Calculated properties

| compound | symmetry | system | functional | remark | E_vac − E_F [eV] |
|---|---|---|---|---|---|
| tungsten disilicide | - | slab model of the (001) surface, ~8 Å thick, outermost Si replaced by As | r2SCAN | - | 4.95 |
| ordered NbAs1.5P0.5 (0 1 0) | Cm | 6.7 Å thick film | r2SCAN+D3(BJ) | doubtful | 4.60 |
| Ta2PdS6 | - | W_Ta center in a sheet, 16.7% W-doped | PBE | - | 5.28 |
| Bi | - | (0001) film, about 8 Å thick, with Sn for the outermost Bi | PBE+D3(BJ)+SOC | - | 4.23 |